Calculated properties

F2 adsorbed on hydroxylated α-Al2O3(0001), with 15.3 bridging OH per nm², coverage 0.73 per nm², reacted: split into F (on O) and HF (with H from the surface, unbound), 1 F-F bond opened; r2SCAN+rVV10; shortest bond from adsorbate F to surface O 1.45 Å; shortest bond from adsorbate F to surface H 1.01 Å; shortest hydrogen bond (F-H···O, from the adsorbate's H to the acceptor) 1.40 Å